Calculated properties

| formula | system | theory | remark | result |
|---|---|---|---|---|
| surface reaction (CH3)2NNH2_ads → N(CH3)2_ads + NH2_ads on Ru(0001) with a Cl precoverage of 5.9 × 10¹⁴ atoms/cm² | 1.02 nm² surface supercell | harmonic transition-state theory on RPBE//rev-vdW-DF2 | any barrier to entering the layer is left out; may be too fast, as any rise to the separated fragments isn't counted | common logarithm of the reaction probability per surface collision from the gas phase at 300 °C, layer blocking not included -13.0 |
| Ir(CH2CHCH2)3* → Ir(CH2CHCH2)2* + CH2CHCH2* on Ir(111) with 1.9 CH2CHCH2/nm² preadsorbed | 1.61 nm² surface supercell | harmonic transition-state theory on r²SCAN+rVV10//rev-vdW-DF2 | the same calculation in rev-vdW-DF2 missed its lab check on clean surfaces' barriers; any barrier to entering the layer is left out; may be too fast, as any rise to the separated fragments isn't counted | common logarithm of the reaction probability per surface collision from the gas phase at 300 °C, layer blocking not included 0.0 |
| SiH3Cl* scission to SiH2Cl* + H* on Si-terminated RhSi (011) (MnP structure type, axis convention b < a < c) precovered by 10.1 F nm⁻² | 1.58 nm² surface supercell | harmonic transition-state theory on rev-vdW-DF2 | this method missed its lab check on clean surfaces' barriers; the layer has a lower arrangement that the search missed; the saddle has no imaginary mode on a rigid slab; the surface itself rearranges; counts from the reactant's rearranged layer; may include a further rebuilding of the surface; any barrier to entering the layer is left out; the saddle is mainly another motion than the bond's breaking | common logarithm of the reaction probability per surface collision from the gas phase at 300 °C, layer blocking not included -0.4 |
| surface reaction Si3H8* → SiH3SiH2SiH2* + H* on silicon-terminated NbSi2(10-12) precovered with 7.8 CH3O/nm² | 1.53 nm² surface supercell | harmonic transition-state theory on r²SCAN+rVV10//rev-vdW-DF2 | the same calculation in rev-vdW-DF2 missed its lab check on clean surfaces' barriers; the barrier may be too high, as the path starts above the reactants' lowest state; the surface itself rearranges; the layer rearranges into a higher form than its reference, and a lower one may exist | common logarithm of the reaction probability per surface collision from the gas phase at 300 °C, layer blocking not included -18.9 |
| elementary step HCHO(ad) → CH2(ad) + O(ad) on acac-modified Mo(110) (ligand density 2.3 nm⁻²) | 1.75 nm² cell, acac: acetylacetonate | harmonic transition-state theory on optB88-vdW//rev-vdW-DF2 | the same calculation in rev-vdW-DF2 missed its lab check on clean surfaces' barriers; the layer has a lower arrangement that the search missed; any barrier to entering the layer is left out | common logarithm of the reaction probability per surface collision from the gas phase at 300 °C, layer blocking not included 0.0 |
| reaction Si2H6* → 2 SiH3* on Si-terminated PtSi(011) (axes b < a < c) precovered with 15.8 Si per nm² | 1.58 nm² surface supercell | harmonic transition-state theory on RPBE//rev-vdW-DF2 | the search may have missed a lower arrangement of the layer | log10 of the reactive uptake coefficient per gas-surface collision at T = 300 °C -14.9 |